{"formula": "amorphous InGaZnO4 of low density (5.53 g/cm³)", "case": "O atom (bonded to 3 In and 1 Zn at 2.03 to 2.21 Å), defect-free, quenched sample 2", "xc": "r2SCAN with semicore states", "remark": "such values missed their lab check; a learned potential made the glass", "electric quadrupole coupling constant C_Q of the O-17 nucleus [MHz]": 2.54}